DFT results

Task: estimate the r2SCAN meta-GGA result for a neutral missing Fr atom in Fr4TiSe4 (space group #121) (36-atom cell, from the pure elements).
Answer: ΔEf 3.23 eV

Q: What does TM give for Ti substituting for Hf in Hf2Cr3Ir (space group P63/mmc) (8.33% Ti)?
A: The density of states N(E) averaged over approximately EF ± 0.4 eV is 0.941 states/eV per atom.

Q: What does r2SCAN meta-GGA give for Ti3Ag3Au (space group #63) (remark: doubtful)?
A: The mean atomic volume is 16.9 A^3/atom.

Task: estimate the SevenNet-0 (machine-learned potential) result for In-site Co in alpha-CuInSe2 (1 in 10).
Answer: ΔE_sub 1.38 eV

Q: What does HSE06 hybrid DFT give for neutral interstitial Cu in LaY2Cu2Al7 (space group #12) (36-atom cell)?
A: The density of states N(E) averaged over approximately EF ± 0.4 eV is 0.299 states/eV per atom.

Task: estimate the GGA-PBEsol result for Cd2ZnWO6 (space group #14).
Answer: lowest optical phonon frequency at Γ (imaginary shown as negative) 51.46 1/cm

Q: What does HSE06 hybrid DFT give for a (110)-oriented ScTiIrNi surface (space group #216) (10.9 Å film)?
A: The theoretical band gap Eg is 0.00 eV.

Q: What does r2SCAN meta-GGA give for the (100) surface of Ta4Mo (space group I4/m) (10.9 Å film)?
A: The density of states N(E) averaged over approximately EF ± 0.2 eV is 0.969 states/eV per atom.